Q: What does SevenNet-0 (machine-learned potential) give for MgBe2ZnS4 in P-42m?
A: The lowest Γ-point phonon frequency excluding acoustic modes (imaginary reported as negative) is 109.9 cm⁻¹.

Task: estimate the r2SCAN result for MnAgF6 in R-3, rhombohedral (remark: doubtful).
Answer: lowest Γ-point phonon frequency excluding acoustic modes (imaginary reported as negative) -358.0 cm⁻¹

Q: What does PBEsol give for CrCu2Pd in P4/mmm, tetragonal (on the lattice of CrPt2Pd)?
A: The lowest Γ-point phonon frequency excluding acoustic modes (imaginary reported as negative) is 122.2 cm⁻¹.

Task: estimate the r2SCAN result for Fe5Ga in C2/m.
Answer: lowest Γ-point phonon frequency excluding acoustic modes (imaginary reported as negative) 130.7 cm⁻¹

Q: What does HSE06 give for In3Ir2Ag in P4/mmm, tetragonal?
A: The lowest Γ-point phonon frequency excluding acoustic modes (imaginary reported as negative) is 36.15 cm⁻¹.

Q: What does LDA give for ZnMoN2 in P63/mmc?
A: The lowest Γ-point phonon frequency excluding acoustic modes (imaginary reported as negative) is 70.16 cm⁻¹.

Q: What does PET-OMat-S (machine-learned potential) give for Ga3AlSb3N in Pmm2, orthorhombic?
A: The lowest Γ-point phonon frequency excluding acoustic modes (imaginary reported as negative) is 46.91 cm⁻¹.

Q: What does MACE-MPA-0 (machine-learned potential) give for GaSnSb in P-3m1?
A: The lowest Γ-point phonon frequency excluding acoustic modes (imaginary reported as negative) is 13.19 cm⁻¹.